Computed values

Within r2SCAN meta-GGA, hexagonal Y3Mg3RhCuZn (space group P-6) (remark: metallic, and in good metals electrons carry most of the heat) is found to have a Wiedemann–Franz electronic thermal conductivity at 300 K of 16 W/mK, a bulk-to-shear modulus ratio of 2.58, a vl of 4.47 km s⁻¹, a shear sound velocity of 2.26 km s⁻¹, a vm of 2.53 km s⁻¹, a Debye temperature of 271 K and a κph,min of 0.64 W/mK.
orthorhombic barium lead telluride Ba2PbTe3 (space group Immm) was studied in r2SCAN+rVV10, where its E_above_hull equals 32 meV atom⁻¹, its cohesive energy (E_coh) equals 4.05 eV/atom, its theoretical density equals 5.95 g/cm^3 and its DFT+SOC formation energy equals -1.502 eV/atom.
Within r2SCAN+rVV10, SrInBi (space group Pnma) is found to have a C44 of 13.5 GPa, a C55 of 13.4 GPa and a C66 of 22.2 GPa.
orthorhombic calcium palladium silicide CaPd2Si (space group Pnma) was studied in r2SCAN meta-GGA, where its formation energy equals -0.85 eV/atom.
Within r2SCAN shifted to the HSE06 gap, monoclinic BaTe4O9 (space group C2/c) is found to have a RI at 589 nm (along b) of 2.02, a refractive index at 589 nm for light polarized along a of 2.04 and a refractive index at 589 nm normal to the ab plane of 2.18.
triclinic C16H30NiO6 (space group P-1) was studied in r2SCAN+rVV10, where its average volume per atom equals 8.0 Å^3/atom.
CaMnSn2Br8 (space group P2/m) was studied in r2SCAN+U+rVV10, where its distance between the nearest manganese and bromine atoms equals 2.70 Å, its distance between the nearest calcium and bromine atoms equals 2.88 Å and its distance between the nearest tin and bromine atoms equals 2.95 Å.
Within r2SCAN+rVV10, C10H18 (space group P21/c) is found to have an E_above_hull of 109 meV atom⁻¹, a cohesive energy (E_coh) of 4.35 eV/atom and a theoretical density of 1.03 g/cm^3.
Within r2SCAN meta-GGA, tetragonal intermetallic Ni2RuCu (space group P4/mmm) is found to have a magnetization of 0.27 T and a spin polarization at the Fermi level of 5 %.
Within r2SCAN+rVV10, monoclinic TlCuPuSeS2 (space group P2_1/m) is found to have a N(EF) including spin-orbit coupling of 0.46 per eV per atom.
tetragonal intermetallic La14YAl (space group P4/mmm) was studied in r2SCAN meta-GGA, where its average volume of lanthanum atoms by Bader partitioning equals 35.2 Å³, its average volume of yttrium atoms by Bader partitioning equals 30.8 Å³ and its average volume of aluminum atoms by Bader partitioning equals 35.7 Å³.
Within r2SCAN+rVV10, triclinic C12H9Cl4NO (space group P-1) is found to have a formation energy of -0.17 eV/atom.
rhombohedral rubidium samarium sulfide RbSmS2 (space group R-3m) was studied in r2SCAN+rVV10, where its energy separation ΔE to the next valence band equals 0.00 eV.
Within HSE06 hybrid DFT, tetragonal radium copper sulfide RaCu2S2 (space group I4/mmm) is found to have a computed min. direct gap of 1.67 eV, a computed band gap in the presence of spin-orbit coupling of 1.65 eV and a computed direct gap Eg,dir with spin-orbit coupling included of 1.65 eV.
Within r2SCAN meta-GGA, orthorhombic europium zinc hydride EuZnH4 (space group Pnma) is found to have an effective density of states in the valence band at 300 K of 1.5e+21 per cm³, a splitting between the top valence band and the next same-spin band of 0.00 eV and an energy spacing ΔE between the α- and β-spin valence-band tops of 2.50 eV.
The 119Sn Mössbauer spectrum of trigonal scandium zirconium tin nitride Sc3ZrSn2N2 (space group P3m1) was studied in r2SCAN meta-GGA, where its average isomer shift relative to CaSnO3 or SnO2 equals 2.11 mm/s.
Within HSE06 hybrid DFT, triclinic Rb4HgP2S8 (space group P-1) is found to have a computed min. direct gap of 3.19 eV, a computed band gap in the presence of spin-orbit coupling of 3.16 eV and a computed direct gap Eg,dir with spin-orbit coupling included of 3.16 eV.
tetragonal magnesium iron rhodium oxide MgFeRhO4 (space group P4_122) was studied in r2SCAN+U, where its Vzz(Rh) equals -0.80 ×10²¹ V/m² and its η of the EFG at Rh equals 0.17.
Within r2SCAN+rVV10, triclinic C12H26Cl2N6O12Pd (space group P-1) is found to have an average volume of nitrogen atoms by Bader partitioning of 8.3 Å³, an average volume of hydrogen atoms by Bader partitioning of 5.5 Å³, an average volume of palladium atoms by Bader partitioning of 17.4 Å³, an average volume of carbon atoms by Bader partitioning of 7.7 Å³, an average volume of oxygen atoms by Bader partitioning of 15.6 Å³ and an average volume of chlorine atoms by Bader partitioning of 5.3 Å³.
tetragonal Rb2OsO2Cl4 (space group I4/mmm) was studied in r2SCAN+rVV10 shifted to the HSE06 gap, where its lowest photon energy with direct absorption coefficient α_dir ≥ 1 μm⁻¹ equals 4.54 eV, its computed offset of the absorption onset above the band gap equals 1.33 eV, its lowest photon energy with direct absorption coefficient α_dir ≥ 10 μm⁻¹ equals 4.67 eV, its 589 nm absorption coefficient due to k-conserving transitions equals 0.00 per μm and its ideal solar cell efficiency for a 0.5 μm thick absorber with direct absorption only equals 0.3 %.
orthorhombic EuAg2SiS4 (space group I222) was studied in r2SCAN meta-GGA, where its distance between the nearest silicon and sulfur atoms equals 2.13 Å, its distance between the nearest silver and sulfur atoms equals 2.51 Å and its distance between the nearest europium and sulfur atoms equals 3.09 Å.
Within r2SCAN meta-GGA, LiMgInMo3O12 (space group P-1) is found to have a C24 of 4.6 GPa, a C25 of -3.2 GPa, a C26 of 3.2 GPa, a C34 of 10.9 GPa, a C35 of -3.9 GPa and a C36 of 2.6 GPa.
orthorhombic intermetallic Sc3Zr13 (space group Amm2) was studied in r2SCAN meta-GGA, where its maximum ρλ over the transport axes equals 25.5 ×10⁻¹⁶ Ω m².
Ti2SiSb3 (space group P-4m2) was studied in r2SCAN meta-GGA, where its C11 equals 190 GPa, its C12 equals 70.4 GPa, its C13 equals 46.5 GPa, its C33 equals 215 GPa, its C44 equals 60.5 GPa and its C66 equals 99.4 GPa.